compound	symmetry	case	method	remark	result
amorphous HfF₄	-	reaction Hf* + NH3(g) → Hf(NH3)* at a top Hf atom (originally bonded to 6 F), in-plane supercell area: 1.39 nm2	r2SCAN+rVV10	not checked against measurements; one site of one small amorphous model	reaction energy of ligand uptake -1.75 eV
amorphous Al2O3 with 7.2 OH per nm²	-	reaction O-H* + Hf(MeCp)2Me(OMe) → O-Hf(MeCp)2(OMe)* + CH4 (Hf(MeCp)2Me(OMe) = methoxo(methyl)bis(methylcyclopentadienyl)hafnium), 2.22 nm² cell	HSE06-D3(BJ)//r2SCAN+rVV10	not checked against measurements; one patch of a glass that a learned potential made; the slab has a lower form	energy of the adsorbed products relative to the separated reactants -2.78 eV; reaction energy from the separated reactants to the separated products -2.49 eV; by-product desorption energy 0.28 eV
SrPtGe₃	No. 107	r²SCAN geometry	PBEsol	-	v_F (Fermi-surface average) 7.91 ×10⁵ m/s
gas-phase dissociation WO2(NMe2)2⁺ → WO2(NMe2) + NMe2⁺	-	-	ωB97M-V//ωB97X-D3(BJ)	not checked against measurements; a ground state's spin is unsure; the ion is taken intact, though it has a lower isomer	dissociation energy at 0 K 4.38 eV
In-Ga-Zn oxide (amorphous, 2:2:1 metal atomic ratio)	-	O atom (bonded to 1 In, 1 Ga and 2 Zn at 1.91 to 2.34 Å), melt-quench model no. 5, without defects	LAK on r2SCAN geometries	such values missed their lab check; a learned potential made the glass	¹⁷O quadrupolar coupling constant C_Q -1.73 MHz
W_Mo with an adjacent Te vacancy in freestanding single-layer 2H-MoTe₂	-	-	dielectric-dependent range-separated hybrid r2SCAN	-	favored charge state with the Fermi energy at the gap centre 0.00 e; upper limit of the stable charge-state range 0.00 e; most negative stable charge state -1 e
the gas-phase reaction HCl + SiH3OSiOSiH3 → SiHCl(OSiH3)2	-	second reactant: a molecular model of a twofold Si, which is a silylene; surface modeled: silica	transition-state theory with Eckart tunneling on ωB97M-V//ωB97X-D3(BJ)	not checked against measurements	high-pressure-limit log₁₀(reaction efficiency per collision) at 100 °C -11.5; high-pressure-limit log₁₀(reaction efficiency per collision) at 200 °C -9.9; high-pressure-limit log₁₀(reaction efficiency per collision) at 300 °C -8.9; high-pressure-limit log₁₀(reaction efficiency per collision) at 400 °C -8.1
Zn_Sn in a puckered SnS single layer without substrate	-	-	r2SCAN+rVV10+SOC	one charge is never the lowest in HSE06 (negative U); such values missed their lab check	E(0/−1) - E_VBM 1.91 eV; E_CBM - E(0/−1) -0.12 eV; (0/-1) charge transition level relative to the vacuum level -3.05 eV; E(−1/−2) - E_VBM 1.98 eV; E_CBM - E(−1/−2) -0.20 eV; (-1/-2) charge transition level relative to the vacuum level -2.98 eV
surface reaction CH₃N(CH₃)CH₂C(CH₃)O_ads → CH₃CCH₂N(CH₃)CH₃_ads + O_ads on NiAl(110), Al/Ni termination	-	-	harmonic transition-state theory on RPBE//rev-vdW-DF2	the reactant is unbound in this method, so this means little	log10 of the forward rate coefficient in s⁻¹ at 200 °C 8.0; log10 of the forward rate coefficient in s⁻¹ at 300 °C 9.0; log10 of the forward rate coefficient in s⁻¹ at 400 °C 9.7
gas-phase reaction [GaF]2 → 2 GaF	-	-	a collision-limit estimate on ωB97M-V//PBE0-D3(BJ)	not checked against measurements	log10 of an upper bound on the high-pressure rate constant in s⁻¹ at 200 °C 6.5; log10 of an upper bound on the high-pressure rate constant in s⁻¹ at 300 °C 8.2; log10 of an upper bound on the high-pressure rate constant in s⁻¹ at 400 °C 9.4
N₂ on O-precovered Mo(110) (10.7 O/nm²)	-	periodic surface cell of 1.12 square nanometres	rev-vdW-DF2	the layer has a lower arrangement that the search missed	q_ads (Bader) -0.21 e; change in surface work function after adsorption 0.11 eV; highest unscaled harmonic adsorbate frequency ω_max 2145 1/cm
isolated Ta adatom on Co(0001) at an A step (square microfacet)	-	-	r2SCAN+rVV10	this method missed its lab check on barriers	diffusion barrier for hops on the terrace above the step 0.252 eV; diffusion barrier for hopping along the lower step edge 0.267 eV; step-down diffusion barrier via the hopping mechanism, relative to the upper-edge site 1.226 eV; Ehrlich–Schwoebel barrier for hopping (step-descent saddle energy minus terrace saddle energy) 1.400 eV; push-out barrier for step descent, from the upper edge 0.188 eV; E_ES (exchange), descent saddle relative to terrace saddle 0.361 eV
otherwise H-covered Ge(110)	-	reaction SiH3* + H* → SiH2* + H2(g) (elimination from an adsorbed fragment; the group's H leaves with the other site's H) at two bonded surface atoms (Ge-SiH3 and Ge-H), 1.36 nm² cell	transition-state theory on HSE06-D3(BJ)//r2SCAN+rVV10	not checked against measurements	log10 k (k in s⁻¹) at 300 °C -6.4; log10 k (k in s⁻¹) at 400 °C -3.5; log10 k (k in s⁻¹) at 500 °C -1.4
amorphous Ga₂O₃	-	O atom (neighbours Ga at 1.83 Å (which has 4 O), Ga at 1.92 Å (6 O), Ga at 1.97 Å (5 O); 2.5 Å from the defect) at interstitial H (charge -1; as H on metal; nearest metals Ga at 1.6 Å, Ga at 2.0 Å, Ga at 2.7 Å, Ga at 2.8 Å and Ga at 3.2 Å)	HSE06 on r2SCAN geometries	such values missed their lab check; a learned potential made the glass; usually not the lowest form at this charge; the sign means little, as η is near 1	¹⁷O quadrupolar coupling constant C_Q 2.45 MHz; EFG tensor asymmetry 0.98
an O vacancy with added F near the interface of orthorhombic Hf0.5Zr0.5O2(100) on amorphous SiO2	-	0.7 Å into the orthorhombic Hf0.5Zr0.5O2 from interface 1	r²SCAN	one site in one model; not checked against measurements	binding energy (positive if bound) relative to interstitial F 3.5 Å into the orthorhombic Hf0.5Zr0.5O2 (Fermi level at the VBM of orthorhombic Hf0.5Zr0.5O2) 0.81 eV; binding energy (positive if bound) relative to interstitial F 3.5 Å into the orthorhombic Hf0.5Zr0.5O2 (Fermi level at mid-gap of orthorhombic Hf0.5Zr0.5O2) 2.84 eV; binding energy (positive if bound) relative to interstitial F 3.5 Å into the orthorhombic Hf0.5Zr0.5O2 (Fermi level at the CBM of orthorhombic Hf0.5Zr0.5O2) 1.63 eV
ZrO₂ (polar orthorhombic, No. 29) doped with Sc and Nb on 3.12% and 3.12% of the cation sites respectively	-	zero pressure, one Zr₃₀ScNbO₆₄ SQS	HSE06	not checked against measurements	mean high-frequency relative permittivity 4.71